{"compound": "α-cristobalite SiO2(101) with 4.9 single silanols per nm²", "system": "band of the O-H stretch of hydrogen-bonded OH bonded to Si (one mode per cell) at the reacting site before the step Hf-O-H* + Hf(NMe2)4 → Hf-O-Hf(NMe2)3* + HNMe2 (earlier: HfCl4 binds at O-H and loses Cl as HCl, then H2O replaces the grafted group's Cl with OH, releasing HCl (three times)), 1.6 nm² cell", "method": "rev-vdW-DF2", "mean bond distance of the stretching bonds [Å]": 0.994}
{"compound": "H3PO4-mediated scission of the Si–O bond of Si(CH2OH)(OH)2-OSiH3, a cluster model of a low-κ film or a silane monolayer, in water", "system": "3 additional explicit water molecules, 1 M etchant, associative mechanism", "method": "ωB97M-V/SMD//B3LYP-D4", "remark": "this method missed its lab check; the change with temperature is unreliable", "overall free-energy barrier ΔG‡ (80 °C, largest climb from the reactants or any earlier minimum) [kJ/mol]": 77.5, "base-10 logarithm of the per-bond Eyring rate in s⁻¹ at 80 °C and an etchant concentration of 1 mol L⁻¹": 1.4, "overall free-energy barrier ΔG‡ (160 °C, largest climb from the reactants or any earlier minimum) [kJ/mol]": 96.7, "base-10 logarithm of the per-bond Eyring rate in s⁻¹ at 160 °C and an etchant concentration of 1 mol L⁻¹": 1.3}
{"compound": "one Cl atom replacing one O atom in a-Ga2O3", "system": "at the position of a host O atom formerly bound to Ga (1.81 Å), Ga (1.89 Å) and Ga (1.90 Å)", "method": "DD-PBE0", "remark": "a learned potential made the glass; not checked against measurements; one site in one model; one of its charges may have a lower form; the ion has left its site, so it's more like an interstitial near a neutral vacancy; includes a lasting rearrangement of the glass", "(+1/-1) CTL below the CBM [eV]": 0.70}
{"compound": "amorphous In-Ga-Zn-O (In:Ga:Zn = 1:3:6)", "system": "O atom (bonded to 1 In, 2 Ga and 1 Zn; 3.05 Å from the defect) at interstitial H (charge +1; as a hydroxyl; nearest metals Zn at 2.3 Å, Zn at 2.4 Å, Zn at 2.5 Å, Zn at 2.6 Å and In at 2.8 Å)", "method": "HSE06 on r2SCAN geometries", "remark": "such values missed their lab check; a learned potential made the glass; includes a lasting rearrangement of the glass", "¹⁷O quadrupolar coupling constant C_Q [MHz]": -2.77}
{"compound": "Si(110), with one H on each top Si atom", "system": "etch step (*Si)(*SiH)2SiI + HI(g) → (*SiH)2SiI2 + *SiH (HI breaking the Si-Si back bond), 1.25 nm² cell", "method": "r2SCAN+rVV10", "remark": "its k-points omit Γ, so the gap may be too wide", "HOMO level of the slab before the etch step (E_vac = 0) [eV]": -5.46, "energy of the lowest unoccupied state of the initial slab, referenced to vacuum [eV]": -3.39}
{"compound": "GeS2 in non-crystalline form", "system": "one CO2 molecule", "method": "rev-vdW-DF2 on r2SCAN+rVV10 geometries", "remark": "not checked against measurements; a learned potential made the glass; in some cells a structure isn't fully relaxed", "median lowest-site insertion energy E_ins (5 cells, free-gas reference, negative = bound) [eV]": -0.32}
{"compound": "wurtzite GaN", "space_group": "P6_3mc, no. 186", "system": "indium-on-gallium substitution neighboring interstitial gallium, charge +1, atom: In with 4 N at 2.10 to 2.16 Å, part of the defect", "method": "DFT (r2SCAN)", "ground-state q_Bader(In) [e]": 1.55}
{"compound": "gaseous CF3CF2CHF2", "system": "name: 1,1,1,2,2,3,3-heptafluoropropane", "method": "G0W0@ωB97X-D3(BJ)//ωB97X-D3(BJ)", "remark": "not checked against measurements", "ionization energy of occupied level 15, counted from the highest, degenerate levels grouped [eV]": 39.0, "ionization energy of occupied level 16, counted from the highest, degenerate levels grouped [eV]": 39.9, "ionization energy of occupied level 18, counted from the highest, degenerate levels grouped [eV]": 40.7}